First-principles data

nickel tin antimonide (Ni3Sn2Sb2) (C2/m), (0 0 1)-oriented surface, 15.4 Å film by PBEsol → WF 4.5 eV
HfZrCN (Pmn21), (100) surface, 8.1 Å film by PBE → WF 3.5 eV